DFT results

According to r2SCAN+rVV10 with HSE06 band edges, Ba on K's site in CsKZrS3 (space group C2/c) (remark: further charges may be stable) has a transition level ε(+1/0) measured from the VBM of 2.30 eV and a donor ionization energy (+1/0) of 0.70 eV.
According to r2SCAN+rVV10 with HSE06 band edges, Sb on Cu's site in chalcostibite CuSbS2 (space group Pnma) (remark: further charges may be stable) has a transition level ε(+2/0) measured from the VBM of 1.02 eV and a transition level ε(+2/0) measured down from the CBM of 0.60 eV.
According to HSE06, a Vac_B center in Pb₂(BO₃)Br (space group P321) (remark: further charges may be stable) has a transition level ε(+2/+1) measured from the VBM of 0.58 eV, a transition level ε(+2/+1) measured down from the CBM of 3.70 eV, a transition level ε(+1/-1) measured from the VBM of 1.32 eV, a transition level ε(+1/-1) measured down from the CBM of 2.97 eV, a transition level ε(-1/-3) measured from the VBM of 2.14 eV and a transition level ε(-1/-3) measured down from the CBM of 2.15 eV.
At the DD-RSH-CAM level, a N_In center in InGaN₂ (space group Pmc2₁) shows a transition level ε(+2/0) measured from the VBM of 1.06 eV and a transition level ε(+2/0) measured down from the CBM of 0.67 eV.
According to r2SCAN with HSE06 band edges, a Nᵢ center in rutile (TiO₂) has a transition level ε(-1/-3) measured from the VBM of 2.62 eV and a transition level ε(-1/-3) measured down from the CBM of 0.76 eV.
According to r2SCAN, the Si_N–C_N complex in beta-Si₃N₄ (remark: the host may rearrange around C_N–Si_N(+2)) has a transition level ε(+2/0) measured from the VBM of 0.25 eV.
According to r2SCAN with HSE06 band edges, a Mn_Li center in LiBa₂ReN₄ (space group P2₁/m) (remark: further charges may be stable) has a transition level ε(+3/+2) measured from the VBM of 0.36 eV, a transition level ε(+3/+2) measured down from the CBM of 2.46 eV, a transition level ε(+2/+1) measured from the VBM of 0.48 eV, a transition level ε(+2/+1) measured down from the CBM of 2.34 eV, a transition level ε(+1/0) measured from the VBM of 2.63 eV and a donor ionization energy (+1/0) of 0.20 eV.
According to HSE06, a Scᵢ center in Bi₃ScO₆ (space group R3̄) has a transition level ε(+3/+1) measured from the VBM of 2.15 eV and a transition level ε(+3/+1) measured down from the CBM of 1.31 eV.